Computed values

The reaction Zr(OCH3)2* + 2 F* → Zr vacancy + ZrF2(OCH3)2(g) at a top Zr atom (originally bonded to 6 F) on a-ZrF4 (1.39 nm² slab cell) was studied in HSE06-D3(BJ)//r²SCAN+rVV10 (remark: not checked against measurements; one site of one small amorphous model), where its energy cost of releasing the etch product from the surface into the gas phase equals 3.37 eV.
The reaction Ga(NH2)2* + F* → Ga vacancy + GaF(NH2)2(g) at a top Ga atom (originally bonded to 5 F) on fivefold site on the (01-12) surface of GaF3 (2.01 nm² slab cell) was studied in rev-vdW-DF2//r²SCAN+rVV10 (remark: not checked against measurements; a state may be metastable), where its energy cost of releasing the etch product from the surface into the gas phase equals 4.83 eV.
The reaction Al(py)* + 3 F* → Al vacancy + AlF3(py)(g) (py = pyridine) at a top Al atom (originally bonded to 6 F) on α-AlF3(01-12) at its sixfold-coordinated site (1.92 nm² slab cell) was studied in HSE06-D3(BJ)//r²SCAN+rVV10 (remark: not checked against measurements; a state may be metastable), where its energy cost of releasing the etch product from the surface into the gas phase equals 5.20 eV.
Within ωB97M-V//r²SCAN+rVV10, the reaction ZrBr3* + F* → Zr vacancy + ZrFBr3(g) at a top Zr atom (originally bonded to 6 F; already out on the surface, 6.4 Å from its lattice site) on fluorinated (-111) facet of m-ZrO2 carrying 18.0 F per square nanometre (rebuilt surface structure, A_cell = 1.33 nm²) (remark: not checked against measurements; the surface has many rebuilt forms, and lower ones may exist; the surface is metastable, as it has a lower form) is found to have an energy cost of releasing the etch product from the surface into the gas phase of 2.59 eV.